DFT results

Al substituting for Sc at the Σ11 (113)[1-10] symmetric tilt grain boundary in L12 Al3Sc, 0.9 solute atoms per nm²
functional: RPBE
remark: not checked against measurements
segregation energy relative to the equivalent site in bulk Al$_{3}$Sc (negative if bound), most stable site: -0.84 eV